HSE06 hybrid DFT predicts that a P(i) center in cubic ZnS (remark: a lower state may be missing; the host's gap may be too narrow; this method missed its lab check) has a trap level Et − Ev (3+/+) of 0.56 eV, a trap depth Ec − Et (3+/+) of 2.81 eV, a trap level Et − Ev (+/0) of 1.55 eV, a donor ionization energy (+/0) of 1.83 eV, an acceptor ionization energy (0/-) of 2.08 eV and a trap depth Ec − Et (0/-) of 1.30 eV.
RPBE on rescaled r²SCAN geometries predicts that P at a vacancy trap site in W (Pm-3n) (minimum-energy W site, vacancies in thermal equilibrium, under P2 at 1 bar, with no compound allowed to form) (remark: not checked against measurements) has a log10 of the phosphorus solubility (atoms per host atom) at 100 °C of -7.9, a log10 of the phosphorus solubility (atoms per host atom) at 400 °C of -6.1 and a log10 of the phosphorus solubility (atoms per host atom) at 800 °C of -5.1.
harmonic transition-state theory on optB88-vdW//rev-vdW-DF2 predicts that Rh(CH3C(O)CHC(CH2)O)(acac) dissociation to Rh(acac) + CH3C(O)CHC(CH2)O (all species adsorbed on Rh(100)) (acac: acetylacetonate) (remark: the same calculation in rev-vdW-DF2 missed its lab check on barriers; DFT didn't follow the whole path) has a log10 k_fwd (s⁻¹) at 200 °C of 0.2, a log10 k_fwd (s⁻¹) at 300 °C of 2.6, a log10 k_fwd (s⁻¹) at 400 °C of 4.2 and a common logarithm of the rate constant of the back reaction in s⁻¹ per site, at 300 °C and unit coverages of 1.5.
one-shot HSE06 on r²SCAN+rVV10 orbitals and geometries gives a free-standing (110) film of 8 cation layers cut from polar orthorhombic (Pca21) ZrO2 (polar axis c, with 1 × (3 O replaced by 2 N) on each face per 37 Å² cell) (remark: not checked against measurements; the k-mesh can miss a band edge) a mean of the top- and bottom-surface EAs of 1.09 eV.
DFT (PBEsol) predicts that polar orthorhombic (Pca21) Hf0.5Zr0.5O2 with Sn on 6.25% of the cation sites (clamped to the polar phase's (001) plane at -2% biaxial strain, in its own lowest orientation, one quasi-random Hf15Zr15Sn2O64 cell) (remark: not checked against measurements) has a film energy relative to the polar orthorhombic phase (Pca2_1) film of -21.2 meV per formula unit.
r²SCAN-D4//ωB97X-D3(BJ) predicts that the gas-phase ligand exchange TaH3Cp2 + AlCl3 → TaH3CpCl + AlCpCl2 (remark: not checked against measurements) has an enthalpy of the singlet transition state for step 1 of 2 relative to the separated reactants at 298 K of 75.5 kJ mol⁻¹.
LAK on r²SCAN geometries predicts that an O atom (bonded to 3 Ga; 3.39 Å from the defect) at interstitial H (charge +1; as a hydroxyl; nearest metals Ga at 2.5 Å, Ga at 2.5 Å, Ga at 2.7 Å, Ga at 2.9 Å and Ga at 3.1 Å) in amorphous Ga2O3 (a-Ga2O3) (remark: such values missed their lab check; a learned potential made the glass) has a C_Q (e²qQ/h) of ¹⁷O of 5.31 MHz.
PBEsol on r²SCAN geometries gives Re migration by the vacancy mechanism in Ti3SiC2 (P63/mmc) (on Si's site, paired with a vacancy of Si) (remark: the same calculation in r2SCAN missed its lab check) an activation energy of diffusion at a fixed vacancy concentration of 0.79 eV.
LAK on r²SCAN geometries gives 4H-SiC (P63mc) with a substitutional Mg concentration of 1.3×10²¹/cm³ (2.78% of C lattice sites) (periodic array of neutral dopants, site beside 4 Si (quasi-cubic), at the undoped r2SCAN lattice, site symmetry 1, no spin-orbit coupling) (remark: not checked against measurements; another form is close in energy, and other methods may prefer it) a calculated mean energy of the second-lowest impurity band in the gap above the valence band edge of 1.96 eV, a calculated bottom of the second-lowest impurity band in the gap above the valence band edge of 1.82 eV, a calculated top of the second-lowest impurity band in the gap above the valence band edge of 2.10 eV, an electron occupancy of the next-to-lowest impurity band in the gap of 100 %, a fraction of the second-lowest impurity band in the gap localized on Mg of 3 % and a share on Mg's neighbours of the second-lowest impurity band in the gap of 34 %.
harmonic transition-state theory on optB88-vdW//rev-vdW-DF2 gives the reaction Mo((CH3)3CN)2(N(CH3)2)2* + H* → Mo((CH3)3CN)2(N(CH3)2)* + HN(CH3)2* on Si-terminated Mo3Si(110) (remark: the same calculation in rev-vdW-DF2 missed its lab check on barriers; a lower path, on which other bonds change too, may exist) a 200 °C forward rate constant per site at unit coverages, log10(k/s⁻¹) of 1.0, a 300 °C forward rate constant per site at unit coverages, log10(k/s⁻¹) of 3.3 and a 400 °C forward rate constant per site at unit coverages, log10(k/s⁻¹) of 5.0.
r²SCAN+rVV10 gives a bilayer of BiTeCl (Te-Bi-Cl from the bottom) on BiTeCl (Cl-Bi-Te from the bottom) sliding from AcB CbA to AcB AcB stacking (stacking listed bottom to top, anions in uppercase) (remark: not checked against measurements) a lattice constant (fixed at the monolayer value) of 4.247 Å, a size of the electrostatic potential jump across an isolated BiTeCl layer strained to this lattice of 0.980 V, an interlayer binding energy (in AcB AcB stacking) of 14.70 meV/Å², a sliding barrier (out of AcB AcB stacking) of 24.44 meV per unit cell, a sliding barrier per area (out of AcB AcB stacking) of 1.565 meV/Å² and a sliding barrier (out of AcB CbA stacking) of 15.55 meV per unit cell.
transition-state theory on PBEsol predicts that Zr/Au(100), single adatom at a close-packed step (remark: the same calculation in r2SCAN+rVV10 missed its lab check on barriers; the adatom is metastable, as it's lower once it enters or rearranges the surface; the prefactor is assumed, and may be tenfold off) has a ledge-diffusion hop rate per path along the step bottom at 25 °C of 100000 s⁻¹, a ledge-diffusion hop rate per path along the step bottom at 100 °C of 4.6e+06 s⁻¹, a ledge-diffusion hop rate per path along the step bottom at 250 °C of 3.9e+08 s⁻¹ and a ledge-diffusion hop rate per path along the step bottom at 400 °C of 5e+09 s⁻¹.
r2SCAN meta-GGA predicts that the As(Si)-C(i) associate in 4H-SiC (ground-state configuration in each charge state) (remark: not checked against measurements) has a relaxation volume for q = -1, EF at the VBM of 14.7 Å^3, a defect relaxation volume in charge state -1 at EF = E_CBM of 14.3 Å^3, a strain derivative of the defect formation energy, dE_f/dε, for biaxial tension in the (001) plane, q = -1, EF at the VBM of -450 meV/%, a strain derivative of the defect formation energy for uniaxial stress along [100] (tensile strain positive), charge state -1, EF at the VBM, minimum over defect orientations of -269 meV/% and a maximum strain derivative of the defect formation energy over orientations, uniaxial tension along [100], charge state -1, Fermi level at the VBM of -18 meV/%.
LAK on r²SCAN geometries gives a Ga atom (bonded to 4 O; to 5 O without the defect; 2.21 Å from the defect) at an O vacancy (charge 0; the missing O was bonded to 3 Ga; nearest metals Ga at 1.5 Å, Ga at 1.6 Å, Ga at 2.2 Å, Ga at 3.1 Å and Zn at 3.5 Å) in amorphous gallium zinc oxide with an atomic Ga:Zn ratio of 5:1 (remark: such values missed their lab check; a learned potential made the glass) a ⁷¹Ga quadrupole coupling C_Q (eQV_zz/h) of -25.0 MHz.
r²SCAN+rVV10 gives the reaction O-H* + O-Si(SiCl3)Cl2* → (O)2Si(SiCl3)Cl* + HCl (later ligand exchange; following O-H* + Si2Cl6 → O-Si(SiCl3)Cl2* + HCl; the grafted Si is bonded to two O and one OH of the surface; SiCl3 = trichlorosilyl) on hydroxylated monoclinic HfO2(001) surface bearing 7.6 bridging OH per nm² (A_cell = 1.06 nm²) a vacuum-referenced highest occupied level of the unreacted slab of -7.03 eV, a lowest unoccupied energy level of the starting slab with respect to vacuum of -3.13 eV, a top of the slab's occupied states referenced to vacuum after the step once any gaseous product has left of -7.12 eV and a lowest unoccupied eigenvalue of the final-state slab (E_vac = 0, any gas-phase product removed) of -2.67 eV.
HSE06 ΔSCF on r²SCAN+rVV10 geometries predicts that a Si atom (in Cl3Si; bonded to 3 Cl, and to Zn of the surface) of the adsorbed product of the step SiCl3* → SiCl2* + Cl* (earlier: Si2Cl6 dissociates at its bond to SiCl3; SiCl3 = trichlorosilyl) on clean (10-10) surface of wurtzite ZnO (adsorption density 0.75 nm⁻²) (remark: not checked against measurements; the product may have lower forms) has a BE(Si 2p3/2) − BE(Si 2p3/2, Si bonded to 3 Cl and Si in Si2Cl6 gas) of -2.17 eV.
r²SCAN+rVV10 gives an adatom of Cl on the S face on free-standing monolayer MoSSe (Janus 2H) (remark: such values missed their lab check) a trap level Et − Ev (+/0) of 0.43 eV, a donor ionization energy (+/0) of 1.24 eV, a defect level ε(+1/0) with respect to the vacuum level of -5.45 eV, an acceptor ionization energy (0/-) of 1.24 eV, a trap depth Ec − Et (0/-) of 0.42 eV and a defect level ε(0/-1) with respect to the vacuum level of -4.64 eV.
rev-vdW-DF2 predicts that the band of the C-H stretch of CH2 bonded to C and N (the lower in wavenumber of 2 such; one mode per cell) at the reacting site before the step O-Hf(NEtMe)(OH)2* + H2O → O-Hf(OH)3* + HNEtMe (earlier: Hf(NEtMe)4 binds at O-H and loses NEtMe as HNEtMe, then H2O replaces the grafted group's NEtMe with OH, releasing HNEtMe (twice)) on hydroxylated α-cristobalite SiO2(101) (single silanols, 4.9 OH/nm²) (1.6 nm² per periodic cell) (remark: not checked against measurements) has an IIR per cell (E ⊥ surface) of 37 km/mol.
ωB97M-V//ωB97X-D3(BJ) gives the reaction of gaseous Pt(CH3)2(cod) with BCl3 to give Pt(CH3)(cod)Cl and BCl2CH3 (cod: 1,5-cyclooctadiene) (remark: not checked against measurements; a far lower saddle may exist) an enthalpy of activation at 298 K (singlet pathway, from separated reactants) of 13.6 kJ mol⁻¹.
r²SCAN with semicore states gives an O atom (bonded to 1 In and 2 Zn at 1.91 to 2.14 Å) in amorphous indium zinc oxide with an atomic In:Zn ratio of 2:1 (pristine, quenched model 3) (remark: such values missed their lab check; a learned potential made the glass) a C_Q (e²qQ/h) of ¹⁷O of 2.41 MHz.
LAK ΔSCF on r²SCAN geometries predicts that an O atom (neighbours Ga at 1.98 Å (which has 4 O), Zn at 1.99 Å (4 O), Zn at 2.01 Å (4 O), Zn at 2.01 Å (4 O); 2.51 Å from the defect) at interstitial H (charge -1; as H on metal; nearest metals Zn at 1.7 Å, Ga at 1.8 Å, Zn at 2.2 Å, Zn at 3.0 Å and Zn at 3.1 Å) in amorphous Ga-Zn oxide (Ga:Zn = 1:5) (remark: not checked against measurements; a learned potential made the glass; usually not the lowest form at this charge; without the cell's charged background, about 0.2 eV higher per unit of positive charge) has an O 1s chemical shift in binding energy, referenced to the average of all O sites in the defect-free film of 0.13 eV.
ωB97M-V/SMD//B3LYP-D4 with 12 explicit outer waters gives the ionization of the monoanion [TaO(C3H2O4)(OH)2(H2O)]⁻ to the dianion [TaO(C3H2O4)(OH)3]²⁻ and H⁺ in aqueous media (ligand, in any protonation state: malonate) (remark: this method missed its lab check; the method's mean absolute error on like measurements is 1.6 log units) an acidity constant pK_a at 25 °C of 6.1 and a standard-state reaction Gibbs free energy (25 °C) of 34.9 kJ mol⁻¹.
DFT (PBEsol) gives the band of the C-C stretch of CH bonded to two C, Ir and Pt (mixed with the C-C stretch of CH bonded to two C and Pt; bend of CH bonded to two C, Ir and Pt; one mode per cell) at the reacting site after the step Pt(MeCp)Me3 → C9H15Pt* + H* (Pt(MeCp)Me3 dissociates at a C-H bond of the ring's methyl) on Ir(111) with fcc-site O at one-quarter-monolayer coverage in a (2×2) arrangement (1.0 nm² per periodic cell) (remark: not checked against measurements; the product may have lower forms) an IIR per cell (E ⊥ surface) of 1.4 km/mol.
r2SCAN meta-GGA predicts that Sn on Mo's site in Mo3Al (Pm-3n) has a partial charge on tin from Bader analysis of -0.49 e, a Sn site moment, m(Sn) of 0 Bohr magnetons, a relaxation volume of 6.9 Å^3, a minimum Sn-Mo distance of 2.60 Å and a minimum Sn-Al distance of 2.81 Å.
r²SCAN+rVV10//rev-vdW-DF2 gives the reaction Ni(CH2CHCH2)(Cp)* → Ni(CH2CHCH)(Cp)* + H* on Ni-terminated δ-Ni2Si(100) (axes b < a < c) precovered with 3.8 Cl per nm² (slab cell with a surface area of 1.05 nm²) (remark: the same calculation in rev-vdW-DF2 missed its lab check on clean surfaces' barriers; the barrier may be too high, as the path starts above the reactants' lowest state; the layer rearranges into a higher form than its reference, and a lower one may exist; it binds differently on the clean surface) a change in apparent activation energy relative to the clean surface, both measured from the gas phase of 1.02 eV.
HSE06 hybrid DFT gives As_In defect near the interface between HfO2 and In-terminated InAs(001) (6.7 Å into the InAs from interface 2, the lower cation-terminated (001) face of InAs against HfO2, at a site bonded to 4 As) (remark: one site in one model) a net spin magnetic moment in charge state 0 of 0.00 Bohr magnetons, a d(As–As), shortest bond of the As atom, q = 0 of 2.583 Å and a partial charge of the arsenic atom from intrinsic atomic orbitals, charge state 0 of 0.22 e.
r²SCAN molecular dynamics predicts that one impact of a neutral 25 eV Ar atom on H-passivated Si(100) (2×1), one H per dimer atom, after 6.8 per nm² of H-to-Cl exchange (normally incident, aimed 1.95 Å from Cl at height 1.9 Å and 1.23 Å from Si at depth 2.5 Å, substrate temperature 0 K, depths relative to the highest substrate atom, negative above it) (remark: one trajectory, not a mean) has a projectile kinetic energy at 1.2 fs of 25.02 eV, a projectile kinetic energy at 7.1 fs of 24.96 eV, a projectile kinetic energy at 13 fs of 24.42 eV, a projectile kinetic energy at 19.1 fs of 22.48 eV, a projectile kinetic energy at 25.5 fs of 19.46 eV and a projectile kinetic energy at 32.3 fs of 18.45 eV.
transition-state theory on rev-vdW-DF2 with r²SCAN+rVV10's prefactor gives an isolated Ga atom on Ru(0001) precovered with 1 ML of fcc-site H (remark: the same calculation in r2SCAN+rVV10 missed its lab check on barriers; only a scale, as the barrier is under 3 kT) a single-path hopping rate in the most favorable direction at 25 °C of 1.1e+11 s⁻¹, a single-path hopping rate in the most favorable direction at 100 °C of 1.9e+11 s⁻¹, a single-path hopping rate in the most favorable direction at 250 °C of 3.5e+11 s⁻¹ and a single-path hopping rate in the most favorable direction at 400 °C of 4.9e+11 s⁻¹.
HSE06 ΔSCF on r²SCAN geometries predicts that the Al(Ge)-F(O) associate in tetragonal GeO2 (charge 0, atom: Al with 5 O at 1.82 to 1.90 Å and 1 F at 1.94 Å, part of the defect) (remark: such values missed their lab check, which had only other elements) has an Al 2p XPS chemical shift vs. Al on the Ge site (q = -1) of 0.75 eV.
HSE06 hybrid DFT gives the Sr(Hf)-Ti(Hf) associate in HfZrO4 (Pc) (chemically ordered alloy, most stable configuration at every charge state) (remark: the pair may not be bound; the supercell may bias an open shell's anisotropy; not checked against measurements) a strain derivative of the defect formation energy, dE_f/dε, for biaxial tension in the (001) plane, q = -4, EF at the VBM of -244 meV/% and a strain derivative of the defect formation energy under uniaxial tension along [100], charge state -4, Fermi level at the VBM of 2 meV/%.
RPBE gives lateral Al diffusion within the coincidence-lattice interface of Rh(111) on Ti-terminated TiN(111) (16:13 lattice match, 13.9° rotation, strains of -0.4% and -0.4% in TiN) (remark: the same calculation in r2SCAN missed its lab check; an idealized interface) a ΔE_sub of Al relative to the most stable Al state there of 0.00 eV.
r2SCAN meta-GGA gives an O atom (bonded to 1 In, 1 Ga and 1 Zn; 3.81 Å from the defect) at an O vacancy (charge 0; the missing O was bonded to 2 Ga and 1 Zn; nearest metals Ga at 1.5 Å, Ga at 1.5 Å, Zn at 2.0 Å, Ga at 2.9 Å and Zn at 3.5 Å) in In-Ga-Zn oxide (amorphous, 1:3:2 metal atomic ratio) (remark: not checked against measurements; a learned potential made the glass; with the core hole its sign may differ) an initial-state O 1s core-level binding energy shift relative to the O average in the defect-free film of -0.50 eV and a ΔEB(O 1s, initial state) with respect to the same site in the defect-free cell of -0.04 eV.